Compound, Space group, Theory, Heat of formation [eV per atom], lab value
Br2Cl2NbV, P-1, r2SCAN+U+rVV10, -1.21, -
AcP, Fm-3m, DFT (PBE), -1.50, -
Cl4MnRb, P2/c, r2SCAN+U, -1.58, -
Ni3Pb2S2, R-3m, DFT (PBE), -0.33, -
CsI2Tl, P4/mmm, DFT (PBE), -1.07, -
Hg2PtI6, P21/c, r2SCAN+rVV10, -0.25, -
Cu2O4Sc, I41/a, DFT (r2SCAN), -1.82, -
HgPt2RbTl, Pmmm, DFT (r2SCAN), -0.13, -
AsNiU, P63/mmc, DFT (r2SCAN), -0.81, -
Mn2As, P4/nmm, DFT (r2SCAN), -0.36, -
NiP4Pd, P21/c, DFT (r2SCAN), -0.39, -
FeI2, Ibam, r2SCAN+rVV10, -0.35, "FeI2 (P-3m1): formation enthalpy = -116.4 kJ/mol, or -0.4021 eV/atom (298 K)"
NV, R-3m, DFT (PBE), -1.08, NV (Fm-3m): formation enthalpy = -52 kcal/mol (298 K)
NaTe2Tl, I4/m, r2SCAN+rVV10, -0.53, -
Cr2PbS4, Fd-3m, DFT (r2SCAN), -0.83, -
AgBiCs2F6, Fm-3m, hybrid DFT (HSE06), -2.36, -